| Crystal | Theory | Nearest-neighbour distance to Rh at the saddle point for the most facile hop [Å] | Adatom height at the transition state of the easiest hop, relative to the clean surface's outermost atom [Å] | Atoms-in-molecules (AIM) charge at the saddle point of the minimum-barrier hop [e] | Magnitude of the adatom's Hirshfeld spin moment at the transition state of the lowest-barrier hop [μ_B] |
|---|---|---|---|---|---|
| single manganese atom on the (110) face of rhodium | GGA-PBEsol | 2.36 | 1.20 | 0.62 | 4.04 |